DFT results

formula & symmetry & case & method & remark & result \\
\hline
triclinic AgCdCuS3SeSn & P1, No. 1 & biaxially strained by -3% in the (010) plane & r2SCAN & - & strain energy E_s 9.634 meV per atom; half-trace of the in-plane stress tensor (compression negative) -2.167 GPa \\
tetragonal Mg2Se2TeZn & I-4m2, No. 119 & - & r2SCAN & - & crystal density 4.047 g/cm³; mean nearest-neighbor separation 2.571 Å; unit-cell parameter a 4.254 Å; length of lattice vector c 18.12 Å; average distance from the Mg site to its 4 nearest neighbors 2.667 Å \\
orthorhombic ordered AgGa0.5Al0.5O2 & Pmma, No. 51 & - & PBEsol & - & E_form -1.7 eV atom⁻¹ \\
monoclinic Ba2O7P2 & C2/m, No. 12 & - & AM05 & - & E_form -2.7 eV atom⁻¹ \\
Be2Zn3Se4Te & R3m & -2% biaxial strain in the (11-20) plane & r2SCAN & without LO-TO splitting & ω_max(Γ) 557 cm^-1 \\
orthorhombic Mo3Nb5 & Pmm2, No. 25 & - & PET-OMat-S (machine-learned potential) & without LO-TO splitting & ω_max(Γ) 250 cm^-1 \\
monoclinic AgP2 & P2_1/c, No. 14 & biaxially strained by -1% in the (100) plane & PBEsol & without LO-TO splitting & ω_max(Γ) 474 cm^-1 \\
triclinic ClCsHORb & P1, No. 1 & biaxially strained by -0.75% in the (001) plane & G0W0+BSE & - & lowest direct exciton binding energy 1.045 eV; lowest bright exciton energy 5.049 eV; BSE refractive index at 589 nm 1.627 \\